Computed values

Compound & Space group & Case & Method & Longest Au–X distance (X = first-shell neighbor) [Å] & Lattice strain Δd/d_0 of the (001) planes [%] \\
\hline
Au₈InSn₂ & #12 & -0.75% biaxial strain in the (001) plane & GGA-PBEsol & 3.193 & 1.480 \\